DFT results

In2Sr2O2Te3 in No. 12 was studied in r2SCAN+D4, where its conduction-band effective mass equals 0.98 m_e. WMoSe2Te2 in No. 187 was studied in DFT (PBEsol), where its conduction-band effective mass equals 0.45 m_e. Ba2CaCdC4O12 in Pm was studied in DFT (PBEsol), where its conduction-band effective mass equals 0.97 m_e. CdCaSe2 in No. 166 was studied in DFT (r2SCAN), where its conduction-band effective mass equals 0.17 m_e. Ga2ZnS2Te2 in No. 5 was studied in hybrid DFT (HSE06), where its conduction-band effective mass equals 0.26 m_e. Cd5S2Se2Te in No. 44 was studied in DFT (PBEsol), where its conduction-band effective mass equals 0.06 m_e. Within DFT (PBEsol), SnCuScS3 in No. 11 is found to have a conduction-band effective mass of 0.56 m_e. Cd3ZnSe3Te in Cm was studied in MGGAC, where its conduction-band effective mass equals 0.16 m_e. Within r2SCAN+D3(BJ), AgCuBeSiS4 in No. 82 (remark: doubtful) is found to have a conduction-band effective mass of 0.50 m_e. CsCaH2F in P4/mmm was studied in DFT (PBEsol), where its conduction-band effective mass equals 0.43 m_e. CsLu2F7 in Cmmm was studied in DFT (r2SCAN), where its conduction-band effective mass equals 0.53 m_e. Al2Au2SeS3 in No. 1 was studied in PBEsol+D3, where its conduction-band effective mass equals 0.26 m_e. Within DFT (PBEsol), ZnScAlSe3Te in P1 is found to have a conduction-band effective mass of 0.50 m_e. GaPOSe3 in No. 1 was studied in DFT (PBEsol), where its conduction-band effective mass equals 0.92 m_e. Within DFT (PBEsol), Lu2S2Te in No. 71 (remark: doubtful) is found to have a conduction-band effective mass of 0.55 m_e. Within PBEsol+U, ZnCd2Mg2Te5 in No. 160 is found to have a conduction-band effective mass of 0.10 m_e.